DFT results

| compound | case | functional | remark | result |
|---|---|---|---|---|
| In-Ga-O in the amorphous phase (In:Ga at. ratio 1:2) | O atom (bonded to 1 In and 2 Ga; 2.80 Å from the defect) at an O vacancy holding two H (charge 0; as two H on metals; the missing O was bonded to 3 Ga; nearest metals Ga at 1.9 Å, Ga at 2.3 Å, Ga at 2.4 Å, Ga at 2.9 Å and Ga at 3.0 Å) | r2SCAN | not checked against measurements; a learned potential made the glass; with the core hole its sign may differ | initial-state O 1s core-level shift (CLS) from the mean O binding energy in the defect-free film -0.08 eV; initial-state ΔBE(O 1s) vs. the same atom without the defect 0.08 eV |
| Y at the coincidence interface of Mo(001) with TiN(001) | one solute atom per 0.79 nm², matched at 8:9 surface cells, rotated by 45°, TiN strained by -0.7% and -0.7% | r2SCAN | not checked against measurements; an idealized interface, with no sites tried inside the TiN; may not be fully relaxed | E_seg,FS (solute, bulk Mo substitutional site to Mo fracture surface, negative if bound) -3.74 eV |
| non-crystalline In–Ga–Zn oxide with [In]:[Ga]:[Zn] = 10:1:1 | In atom (with a share of the trapped electrons; neighbours O at 2.09, 2.21, 2.32 and 2.38 Å; nearest metal In at 3.03 Å; 2.85 Å from the defect) at interstitial H (charge -1; as a hydroxyl; nearest metals Zn at 2.5 Å, In at 2.6 Å, In at 2.8 Å, In at 2.9 Å and In at 3.3 Å) | LAK ΔSCF on r2SCAN geometries | not checked against measurements; a learned potential made the glass; it may ionize in a larger cell; metals trap two of the electrons, and in HSE06 such forms are almost never as stable as charge +1; without the cell's charged background, about 0.2 eV higher per unit of positive charge | In 3d XPS binding energy shift vs. the mean over In atoms in the defect-free film -0.52 eV |
| cassiterite (stannic oxide) | Ru in an interstitial position (Ruᵢ), most stable configuration on the diffusion path | HSE06 | a rival form or path lies close; not checked against measurements | ΔV_rel (q = +2, E_F = E_V) 10.4 Å3; relaxation volume ΔV_rel of the +2 charge state, Fermi energy at the conduction band edge 28.1 Å3 |